Calculated properties

[DFT-r2SCAN] tungsten silicide (WSi2) in I4/mmm, no. 139, C11b lattice, tensile axis [001], 4 GPa isotropic pressure maintained, all other σ_ij relaxed, σ and ε taken from the pressurized state (remark: past the first instability in r2SCAN): true stress σ at a tensile strain of 10% = 36.6 GPa, true stress σ at a tensile strain of 12.5% = 40.2 GPa, true stress σ at a tensile strain of 15% = 42.0 GPa, true stress σ at a tensile strain of 17.5% = 42.7 GPa, true stress σ at a tensile strain of 20% = 42.0 GPa, true stress σ at a tensile strain of 22.5% = 40.6 GPa
[ωB97M-V//r2SCAN+rVV10] amorphous Ta2O5 with 4.7 OH per nm², inhibitor layer of butylphosphonic acid (bound by BuPO3H2 + OH* → PC4H10O3* + H2O), 1.27 nm² cell (remark: r2SCAN+rVV10 missed its lab check on layers' densities and losses; one patch of a glass that a learned potential made; sensitive to the site; the slab has a lower form): differential adsorption reaction energy per molecule, 0 → 0.8 molecules/nm² (negative = exothermic) = -1.68 eV, differential adsorption reaction energy per molecule, 0.8 → 1.6 molecules/nm² (negative = exothermic) = -1.31 eV, differential adsorption reaction energy per molecule, 1.6 → 2.4 molecules/nm² (negative = exothermic) = -1.41 eV, differential adsorption reaction energy per molecule, 2.4 → 3.1 molecules/nm² (negative = exothermic) = -1.04 eV, differential adsorption reaction energy per molecule, 3.1 → 3.9 molecules/nm² (negative = exothermic) = -1.44 eV, differential adsorption reaction energy per molecule, 3.9 → 4.7 molecules/nm² (negative = exothermic) = -0.84 eV
[r2SCAN-D4//ωB97X-D3(BJ)] the gas-phase dissociative ionization e⁻ + SiMe(NMe2)2 → Si(NMe2)2⁺ + CH3 + 2 e⁻ (remark: not checked against measurements): thermochemical threshold at 0 K = 9.03 eV
[detailed balance with unit sticking on r2SCAN+rVV10//rev-vdW-DF2] Mo(111) with adsorbed HF (remark: the same calculation in rev-vdW-DF2 missed its lab check on binding energies): common logarithm of the desorption rate coefficient k_des in s⁻¹ at 200 °C = 7.8, common logarithm of the desorption rate coefficient k_des in s⁻¹ at 300 °C = 8.9, common logarithm of the desorption rate coefficient k_des in s⁻¹ at 400 °C = 9.7
[rev-vdW-DF2] *CCO → *C2 + *O over Rh(111): TS C···O distance (bond cleavage) = 1.86 Å, absolute value of the transition-state imaginary frequency, frozen slab = 484 cm-1, transition-state net Bader charge of the adsorbate = -1.10 e, zero-point energy contribution to the forward activation barrier = -0.10 eV
[r2SCAN on HSE06 geometries] monoclinic HfO2 in P21/c, no. 14, vacancy-Ti pair (V_O–Ti_Hf), charge +1, spin 1/2, on the O site with 3 Hf at a mean 2.08 Å, about C1 symmetry, nucleus: O with 1 Ti at 1.96 Å and 2 Hf at 2.09 to 2.15 Å, 1.96 Å from the atom with the most spin: e²qQ/h for ¹⁷O = -1.28 MHz, net spin within the atom's Voronoi cell = -0.002 electrons
[r2SCAN+rVV10] clean Si(001)-2×1 with −1.5% in-plane biaxial strain, reaction AsH3(g) → AsH2* + H* (dissociative adsorption) at the two atoms of one dimer (bare Si and bare Si), 2.29 nm² supercell: TS distance between the As and Si atoms that become bonded = 2.40 Å, TS distance between the H and Si atoms that become bonded = 2.12 Å, R(As-H) in the transition-state geometry, bond broken = 1.64 Å, lower bound on the imaginary frequency of the transition state = 859 cm-1
[r2SCAN-D4//ωB97X-D3(BJ)] BiF4⁺ formation from gas-phase BiF5 (e⁻ + BiF5 → BiF4⁺ + F + 2e⁻) (remark: not checked against measurements): thermochemical threshold at 0 K = 13.90 eV